- otherwise H-covered Si(001)-2×1, band of the Si-H stretch of SiH2 bonded to two Si (the lower in wavenumber of 2 such; one mode per cell) at the reacting site before the step Cl* + H* → HCl(g) (with one atom from each of two neighbouring top atoms that aren't dimerised (SiH-Cl and SiH-H); each site atom also has an outer H), 2.4 nm² cell: PBEsol (remark: not checked against measurements) infrared band strength per cell for out-of-plane polarisation 2.9 km/mol
- bare W(110), reaction Hf(NEtMe)4 → C12H31HfN4* + H* (by C-H scission; Hf(NEtMe)4 = tetrakis(ethylmethylamido)hafnium), 1.13 nm² cell: r2SCAN+rVV10 (remark: crowded by its periodic images) QTAIM charge of the reacting W atom at the transition state 0.18 e, QTAIM charge of the reacting C atom at the transition state 0.15 e, QTAIM charge of the reacting H atom at the transition state -0.15 e
- bare monoclinic ZrO2(-111), C atom (bonded to H, 2 C and Ru, and to Zr of the surface) of intact adsorbed Ru(EtCp)2, coverage 0.75 per nm²: r2SCAN+rVV10 internuclear distance of the carbon-hydrogen bond 1.08 Å, carbon–carbon bond length 1.44 Å, internuclear distance of the carbon-ruthenium bond 2.15 Å, C–Zr bond length to the surface 2.80 Å, vertical distance above the highest heavy atom of the adsorbate-free surface 1.4 Å
- ordered Hf0.5Zr0.5O2 (#7), N–vacancy defect pair (N_O–v_O), polar orthorhombic phase, Hf and Zr in alternate (001) planes, charge 0, spin 1/2, on the O site with 1 Hf and 2 Zr at a mean 2.11 Å and the O site with 2 Hf and 2 Zr at a mean 2.19 Å, about C1 symmetry, nucleus: Zr with 5 O at 2.04 to 2.26 Å and 1 N at 2.07 Å, 3.93 Å from the atom with the most spin: DD-PBE0 on HSE06 geometries (remark: the isotropic part lacks core polarization) anisotropic component (A∥ − A_iso)/2 of the ⁹¹Zr hyperfine tensor -6.59 MHz
- amorphous oxide with a metal composition of In:Ga:Zn = 1:2:1, Ga atom (neighbours O at 1.88, 1.89 and 1.91 Å; nearest metal Zn at 2.82 Å; 1.59 Å from the defect) with the most spin in its sphere at an O vacancy (charge +1; the missing O was bonded to 1 In and 2 Ga; nearest metals Ga at 1.6 Å, Ga at 2.8 Å, In at 2.8 Å, In at 2.9 Å and Zn at 3.2 Å): LAK on r2SCAN geometries (remark: a learned potential made the glass; this form is never the stable one in HSE06) Ns↑ − Ns↓ in the atom's PAW sphere 0.169 electrons, p contribution to the atom's net spin in its projector augmented-wave (PAW) sphere 0.125 electrons, net spin of d character in the atom's projector augmented-wave sphere -0.004 electrons
- Ti (P63/mmc), Nb on Ti's site at the I2 stacking fault on (0001): r²SCAN (remark: not checked against measurements) segregation energy at the site closest to the fault plane (negative = bound) -0.222 eV
- CCCC* → CCC* + C* on Co/Si-terminated CoSi(100): harmonic transition-state theory on r2SCAN+rVV10//rev-vdW-DF2 (remark: the same calculation in rev-vdW-DF2 missed its lab check on barriers; the surface itself rearranges; the slab's lower magnetic state isn't used) log10 kf(200 °C) in s⁻¹ 3.2, log10 kf(300 °C) in s⁻¹ 4.7, log10 kf(400 °C) in s⁻¹ 5.8, lg(k_rev/s⁻¹) at 300 °C, site-normalised, unit coverages 7.2
- Ba substituting for Pb at the 180° domain wall on (100) in tetragonal PbTiO3, under SrTiO3 epitaxial constraint on a and b, charge state 0, defect at (0, 0, 0) in paraelectric-cell coordinates, wall area per defect 65 Å², wall advancing as a flat plane: PBEsol on r2SCAN+rVV10 geometries (remark: not checked against measurements) barrier to the wall stepping through the defect in the more favorable direction 0.245 eV, harder-direction activation barrier for a domain-wall step across the defect 0.369 eV, largest overall uphill energy for the domain wall to get past the defect, easier of the two directions 0.468 eV, overall energy barrier for the domain wall to pass the defect, harder direction 0.469 eV, ΔE‡ for motion of the undefected domain wall, same area of wall 0.317 eV